A surface Hf atom (bonded to 6 O, and to N of the adsorbate; 1.0 Å below the adsorbate-free surface's top heavy atom) beside intact adsorbed HfCp(NMe2)3 on hydroxylated (001) face of monoclinic-phase HfO2 bearing 7.6 bridging OH groups per square nanometer (at a coverage of 0.95/nm²) was studied in HSE06 ΔSCF on r2SCAN+rVV10 geometries (remark: its lab check passed, but had no case like this; partly dissociated, with a bond stretched by over 18%; at best metastable, as a reacted form is lower; less sure for a transition metal in a compound), where its core-level Hf 4f7/2 binding-energy shift (relative to the substrate's own line) equals 0.07 eV.